{"compound": "trigonal MgCd3S2Te2", "space_group": "P3m1, no. 156", "method": "TASK", "reciprocal of the direction-averaged inverse hole effective mass [m0]": 0.423}
{"compound": "monoclinic TlAuI2 (thallium gold iodide)", "space_group": "C2/m, no. 12", "method": "WC", "reciprocal of the direction-averaged inverse hole effective mass [m0]": 0.616}
{"compound": "triclinic Al3Ga5C2O8", "space_group": "P1, no. 1", "method": "LDA", "remark": "doubtful", "reciprocal of the direction-averaged inverse hole effective mass [m0]": 1.281}
{"compound": "orthorhombic B2NP", "space_group": "Pmc2_1, no. 26", "method": "LDA", "reciprocal of the direction-averaged inverse hole effective mass [m0]": 0.269}
{"compound": "K2CdSnCl6", "space_group": "R-3", "method": "r2SCAN", "reciprocal of the direction-averaged inverse hole effective mass [m0]": 0.933, "maximum zone-centre vibrational frequency of the computational cell [cm-1]": 258.4}
{"compound": "Li4SrAs2", "space_group": "R-3m", "method": "LDA", "reciprocal of the direction-averaged inverse hole effective mass [m0]": 0.337}
{"compound": "rhombohedral Sn3SSe5", "space_group": "R3, no. 146", "method": "LDA", "reciprocal of the direction-averaged inverse hole effective mass [m0]": 0.820}
{"compound": "SrLuCuSe2S", "space_group": "Cmc21", "method": "PBEsol", "reciprocal of the direction-averaged inverse hole effective mass [m0]": 0.445, "isotropic shear modulus μ (Hill approximation) [GPa]": 23.27, "aggregate Young's modulus Y (VRH) [GPa]": 61.27, "maximum zone-centre vibrational frequency of the computational cell [cm-1]": 275.8, "mixing enthalpy with respect to Cmcm SrLuCuSe3 and Cmcm SrLuCuS3 [meV/atom]": 9.691, "Poisson's ratio (Voigt–Reuss–Hill average)": 0.317}
{"compound": "monoclinic K2SrCd2S4 (potassium strontium cadmium sulfide)", "space_group": "C2/m, no. 12", "method": "PBEsol", "remark": "doubtful", "reciprocal of the direction-averaged inverse hole effective mass [m0]": 0.969}
{"compound": "monoclinic Rb2KNaPt2C4", "space_group": "Cm, no. 8", "method": "r2SCAN+D3(BJ)", "remark": "doubtful", "reciprocal of the direction-averaged inverse hole effective mass [m0]": 0.486}
{"compound": "monoclinic Y2Br4ICl", "space_group": "Cm, no. 8", "method": "r2SCAN+D3(BJ)", "reciprocal of the direction-averaged inverse hole effective mass [m0]": 1.683}
{"compound": "rhombohedral CsLi2P (cesium lithium phosphide)", "space_group": "R-3m, no. 166", "method": "r2SCAN", "reciprocal of the direction-averaged inverse hole effective mass [m0]": 0.509}
{"compound": "triclinic CaMg3Ta2N6 (calcium magnesium tantalum nitride)", "space_group": "P1, no. 1", "method": "PBEsol", "reciprocal of the direction-averaged inverse hole effective mass [m0]": 2.038, "isotropic shear modulus μ (Hill approximation) [GPa]": 44.53, "aggregate Young's modulus Y (VRH) [GPa]": 118.2, "Poisson's ratio (Voigt–Reuss–Hill average)": 0.328, "polycrystalline longitudinal sound velocity [km/s]": 5.576}
{"compound": "trigonal NaLiZnSe2 (sodium lithium zinc selenide)", "space_group": "P3m1, no. 156", "method": "r2SCAN", "reciprocal of the direction-averaged inverse hole effective mass [m0]": 0.576}
{"compound": "half-Heusler HfRhAs", "method": "PBEsol", "reciprocal of the direction-averaged inverse hole effective mass [m0]": 0.251, "isotropic shear modulus μ (Hill approximation) [GPa]": 60.34, "aggregate Young's modulus Y (VRH) [GPa]": 161.5, "C11 [GPa]": 227.0, "C12 [GPa]": 136.8}
{"compound": "monoclinic MgPb4Te4Se", "space_group": "C2/m, no. 12", "method": "PBEsol", "reciprocal of the direction-averaged inverse hole effective mass [m0]": 0.153, "isotropic shear modulus μ (Hill approximation) [GPa]": 25.07, "aggregate Young's modulus Y (VRH) [GPa]": 63.89, "maximum zone-centre vibrational frequency of the computational cell [cm-1]": 179.1, "Poisson's ratio (Voigt–Reuss–Hill average)": 0.275, "polycrystalline longitudinal sound velocity [km/s]": 3.221}
{"compound": "Ba2As2O7", "space_group": "Imma", "method": "r2SCAN", "reciprocal of the direction-averaged inverse hole effective mass [m0]": 1.477, "maximum zone-centre vibrational frequency of the computational cell [cm-1]": 810.9}
{"compound": "orthorhombic Cs2Rb2AuI2Br", "space_group": "Cmmm, no. 65", "method": "WC", "reciprocal of the direction-averaged inverse hole effective mass [m0]": 1.855, "maximum zone-centre vibrational frequency of the computational cell [cm-1]": 98.54, "mixing enthalpy with respect to Cmmm Cs2Rb2AuBr3 and Cmmm Cs2Rb2AuI3 [meV/atom]": 10.33}
{"compound": "ZnGa6SnN8", "space_group": "P-42m", "method": "PBEsol", "remark": "doubtful", "reciprocal of the direction-averaged inverse hole effective mass [m0]": 0.298}
{"compound": "tetragonal Be2Zn2STe3", "space_group": "P-4m2, no. 115", "method": "MS0", "reciprocal of the direction-averaged inverse hole effective mass [m0]": 0.302}
{"compound": "monoclinic ZnN6 (zinc nitride)", "space_group": "C2, no. 5", "method": "MGGAC", "reciprocal of the direction-averaged inverse hole effective mass [m0]": 1.767}
{"compound": "monoclinic CdSnO3 (cadmium tin oxide)", "space_group": "C2/m, no. 12", "method": "MVS", "remark": "doubtful", "reciprocal of the direction-averaged inverse hole effective mass [m0]": 1.681}
{"compound": "orthorhombic ordered Mg0.5Hg0.5Te", "space_group": "Pmn2_1, no. 31", "method": "LDA", "reciprocal of the direction-averaged inverse hole effective mass [m0]": 0.106, "isotropic shear modulus μ (Hill approximation) [GPa]": 11.53, "aggregate Young's modulus Y (VRH) [GPa]": 31.77, "Poisson's ratio (Voigt–Reuss–Hill average)": 0.378, "polycrystalline longitudinal sound velocity [km/s]": 3.135}
{"compound": "monoclinic CdBiSbF8", "space_group": "Cm, no. 8", "method": "LDA", "remark": "doubtful", "reciprocal of the direction-averaged inverse hole effective mass [m0]": 2.175}
{"compound": "monoclinic Cs2TlInI4 (cesium thallium indium iodide)", "space_group": "P2/m, no. 10", "method": "mTASK", "remark": "doubtful", "reciprocal of the direction-averaged inverse hole effective mass [m0]": 1.750}
{"compound": "rhombohedral ordered MgSe0.5Te0.5", "space_group": "R-3m, no. 166", "method": "LDA", "reciprocal of the direction-averaged inverse hole effective mass [m0]": 0.289}
{"compound": "AlPTe3Se", "space_group": "P1", "method": "PBEsol", "remark": "doubtful: the gap is so narrow that the bands may be inverted", "reciprocal of the direction-averaged inverse hole effective mass [m0]": 0.620}
{"compound": "tetragonal LiCu2VS4 (lithium copper vanadium sulfide)", "space_group": "P-42m, no. 111", "method": "r2SCAN", "remark": "doubtful", "reciprocal of the direction-averaged inverse hole effective mass [m0]": 0.845}
{"compound": "orthorhombic SrCaSn2O6 (strontium calcium tin oxide)", "space_group": "Imm2, no. 44", "method": "TASK", "remark": "doubtful", "reciprocal of the direction-averaged inverse hole effective mass [m0]": 2.070}
{"compound": "tetragonal ordered Cs0.5Rb1.5Se", "space_group": "P-4m2, no. 115", "method": "LDA", "reciprocal of the direction-averaged inverse hole effective mass [m0]": 1.776}
{"compound": "monoclinic CaThBr6 (calcium thorium bromide)", "space_group": "C2/m, no. 12", "method": "r2SCAN+D4", "reciprocal of the direction-averaged inverse hole effective mass [m0]": 1.888}
{"compound": "monoclinic Li2InAlSe3S", "space_group": "Cm, no. 8", "method": "r2SCAN+D3(BJ)-ATM", "remark": "doubtful", "reciprocal of the direction-averaged inverse hole effective mass [m0]": 0.979}